## Li3ClI2 (Imm2, #44), +0.75% (001) biaxial strain
r²SCAN results
static dielectric constant: 5.1

## Cs2KRbTe2 (P-4m2, #115)
r²SCAN results
static dielectric constant: 6.1

## YScO4 (Cm, #8), +2% (010) biaxial strain
r²SCAN results
static dielectric constant: 13.4

## YTlSe2 (P63/mmc, #194), -2% (0001) biaxial strain
r²SCAN results
static dielectric constant: 21.5

## Li2NaInCl6 (R3, #146)
r²SCAN results
static dielectric constant: 8.7

## rubidium hexafluorobromate (RbBrF6) (R-3m, #166)
r²SCAN results
static dielectric constant: 6.6

## SrSnF6 (R-3, #148)
GGA-PBEsol results
static dielectric constant: 16.1

## Lu2BiAsO8 (C2, #5), +1.2% (001) biaxial strain
r²SCAN results
remark: doubtful: the cells may differ in a second way, such as a distortion that only some of them made, so their differences needn't come from the stated change
static dielectric constant: 17.5

## Cd4MgS4Te (I-4m2, #119)
GGA-PBEsol results
remark: doubtful
static dielectric constant: 10.0

## KMgAgTe2 (I-4m2)
GGA-PBEsol results
static dielectric constant: 13.1

## LiK2BiF6 (R-3, #148)
GGA-PBEsol results
static dielectric constant: 16.1

## Sr4YSc7O16 (Pm, #6)
GGA-PBEsol results
static dielectric constant: 20.4

## Rb2HgSe2 (I4/mmm, #139)
GGA-PBEsol results
static dielectric constant: 6.2

## scheelite strontium tungstate (I41/a, #88), under uniaxial strain of +1.5% in the [110] direction, other dimensions fixed
GGA-PBEsol results
static dielectric constant: 9.6
lab value: unstrained SrWO4 (scheelite, I41/a): static permittivity = 8.1 (ceramic, at microwave frequency)

## Mg3Zn2O5 (C2/m, #12)
GGA-PBEsol results
static dielectric constant: 15.4

## SrO2 (Cmcm), +2.25% uniaxial strain along [001], other dimensions held
GGA-PBEsol results
static dielectric constant: 7.7

## InAl4PAs4 (R3m, #160), uniaxially strained by -0.75% along [0001]
GGA-PBEsol results
remark: doubtful
static dielectric constant: 12.2

## Y6MoO12 (R-3, #148), uniaxially strained by +1.5% along [11-20]
r²SCAN results
static dielectric constant: 29.9

## brookite titanium dioxide, uniaxially strained by +1.6% along [001]
r²SCAN results
static dielectric constant: 62.9
lab value: unstrained TiO2 (brookite, Pbca): static permittivity = 80 (natural mineral sample)

## SnZn4Te2Se3 (Cm, #8)
GGA-PBEsol results
static dielectric constant: 13.9

## YSi2TaO8 (I-4m2)
r²SCAN results
static dielectric constant: 12.4

## YAgS2 (C2/m, #12)
GGA-PBEsol results
static dielectric constant: 13.9

## KLi2VO4 (I-42m, #121)
GGA-PBEsol results
static dielectric constant: 8.4

## Al3PAsSb (Cm, #8)
GGA-PBEsol results
remark: doubtful
static dielectric constant: 12.1

## Rb2CaCl2I2 (I4/mmm, #139)
r²SCAN results
static dielectric constant: 7.0

## Ruddlesden–Popper K2SrTa2O7, under 6 GPa pressure
r²SCAN results
static dielectric constant: 30.8

## Sr4PBiO (I4mm, #107)
r²SCAN results
static dielectric constant: 22.0

## Na3In2GaO6 (P-31m, #162)
r²SCAN results
static dielectric constant: 11.1

## RbGaH4 (F-43m)
GGA-PBEsol results
static dielectric constant: 5.8

## zinc-blende ZnS (F-43m), +2% uniaxial strain along [001], other dimensions held
r2SCAN+D4 results
static dielectric constant: 8.6
lab value: unstrained ZnS (sphalerite, F-43m): static permittivity = 8.3 (mineral)

## ScAl2N3 (I-4m2, #119)
GAM results
static dielectric constant: 11.0

## LiTiPdGa (F-43m, #216)
GGA-PBEsol results
static dielectric constant: 30.7